Computed values

According to r²SCAN with HSE06's shift, amorphous boron magnesium silicon oxide (Mg/(B+Mg+Si) = 0.4, Si/(B+Mg+Si) = 0.1) (remark: a learned potential made the glass) has a theoretical Tauc gap of 6.62 eV and a refractive index at 633 nm of 1.559.
At the r²SCAN with HSE06's shift level, amorphous Te-Se-Ge-In (23 at.% Se, 22 at.% Ge and 13 at.% In, balance Te) (remark: a learned potential made the glass; this method failed a lab check: Tauc gap, between like materials) shows a theoretical Tauc gap of 0.725 eV.
According to a learned potential, amorphous silicon lanthanum aluminum oxide (La/(Si+La+Al) = 0.16, Al/(Si+La+Al) = 0.14) has a density of 2.953 g/cm³, a number density of 67.37 atoms/nm³ and a mean coordination of the cations of 4.48.
According to r²SCAN, amorphous aluminum calcium silicon boron oxide (Ca/(Al+Ca+Si+B) = 0.25, Si/(Al+Ca+Si+B) = 0.25, B/(Al+Ca+Si+B) = 0.19) (remark: a learned potential made the glass) has a static dielectric constant of 7.32.
According to r²SCAN, amorphous silicon lanthanum aluminum oxide (La/(Si+La+Al) = 0.34, Al/(Si+La+Al) = 0.16) (remark: a learned potential made the glass) has a static dielectric constant of 10.5.
According to r²SCAN+rVV10, amorphous hafnium strontium oxide (Sr/(Hf+Sr) = 0.3) (remark: a learned potential made the glass) has a density of 7.740 g/cm³, a Young's modulus of 106 GPa, a mean coordination of the cations of 6.36, a mean bond length of 2.258 Å and a formation energy of -3.63 eV/atom.
At the HSE level, amorphous Ge<sub>2</sub>Se<sub>3</sub> (remark: a learned potential made the glass) shows a theoretical gap without tail states of 2.09 eV.
At the r²SCAN with HSE06's shift level, amorphous boron silicon titanium oxide (Si/(B+Si+Ti) = 0.4, Ti/(B+Si+Ti) = 0.19) (remark: a learned potential made the glass) shows a theoretical Tauc gap of 5.07 eV and a refractive index at 633 nm of 1.614.